According to ωB97M-V//r2SCAN+rVV10, the reaction O-H* + Ru(dmpd)2 → O-Ru(dmpd)* + Hdmpd (Ru(dmpd)2 = bis(2,4-dimethylpentadienyl)ruthenium) at a full inhibitor layer of bis(dimethylamino)dimethylsilane (bound by SiMe2(NMe2)2 + H* → SiC4H12N* + C2H7N; 0.7 per nm²) on SiOCH, modeled as methylated amorphous SiO2 with 2.8 Si-CH3 and 1.4 OH per nm² (1.45 nm² cell) (remark: not checked against measurements; a higher saddle may lie on the way; from a constrained structure, not a true saddle; one patch of a glass that a learned potential made; the slab may have a lower form; the true top may be higher) has a transition-state energy (relative to the separated reactants) of 2.04 eV, an activation barrier (from the adsorbed state) of 2.88 eV and a shift of the transition-state energy by the inhibitor (inhibited less uninhibited surface, each at its best site) of 1.63 eV.